Calculated properties

We ran r2SCAN+rVV10 on C₉H₉Br₃ in #2 and found that its nearest-neighbour C–H distance is 1.09 angstrom, its shortest C–C distance is 1.40 angstrom and its nearest-neighbour C–Br distance is 1.91 angstrom.

We ran r2SCAN+rVV10 on Cs₃NaU₃Se₈ in #166 and found that its average partial charge on cesium by Bader partitioning is 0.80 e, its average partial charge on sodium by Bader partitioning is 0.85 e, its average partial charge on uranium by Bader partitioning is 1.98 e and its average partial charge on selenium by Bader partitioning is -1.15 e.

When LaPmO₂Cl₂ in #99 is calculated with r²SCAN, the in-plane electron effective mass m*ab is 0.67 m₀ and the effective mass of electrons along the crystallographic c axis is 1.3 m₀.

When YPb₂ in #63 is calculated with r²SCAN, the maximum ρλ over the transport axes is 19.9 ×10⁻¹⁶ Ω m².

We ran r²SCAN on Ti₄Nb₃Mo₄ in #12 and found that its R(450 nm) is 55 %, its R(550 nm) is 57 %, its R(633 nm) is 61 % and its R(650 nm) is 62 %.

When HoNi₂B₂C in #139 is calculated with r²SCAN, the unscreened free-electron (Drude) plasma energy is 4.75 eV, the smallest eigenvalue of the unscreened plasma frequency tensor is 4.44 eV, the lowest-energy plasmon is 19.33 eV, the αs (opaque sample) is 45 %, the visible light transmission (VLT) through a 10 nm film is 26 % and the hyperbolic bandwidth is 0.00 eV.

We ran HSE06 on Sr₃ScP₃ in #62 and found that its calculated minimum direct band gap is 2.10 eV and its calculated band gap with SOC is 1.95 eV.

When VRu2Ir in Imm2 is calculated with r²SCAN, the nearest-neighbour Ru–Ir distance is 2.63 angstrom and the nearest-neighbour V–Ru distance is 2.63 angstrom.

We ran r²SCAN on Sc₃AgAl₃Si₂ in #189 and found that its Vzz(Al) is -0.56 ×10²¹ V/m², its asymmetry parameter of the electric field gradient at Al is 0.18, its magnitude of CQ(Al) is 1.98 MHz, its maximum aluminum nuclear quadrupole resonance (NQR) frequency is 0.589 MHz, its Vzz(Si) is -2.41 ×10²¹ V/m² and its asymmetry parameter of the electric field gradient at Si is 0.00.

When CaPt7Sb2P2 in I4/mmm is calculated with r²SCAN, the hyperbolic bandwidth is 0.00 eV and the interband ε2 averaged over 800–2500 nm is 39.

When Cs3Am2Cl8 in P-1 is calculated with r2SCAN+rVV10, the Fermi-level density of states is 0.57 per eV per atom.

When Y3Mg3PdSi2 in P-62m is calculated with r²SCAN, the partial DOS of Y 4d states at EF per eV and Y atom is 0.53, the partial DOS of Pd 4d states at EF per eV and Pd atom is 0.074 and the partial DOS of Si 3p states at EF per eV and Si atom is 0.18.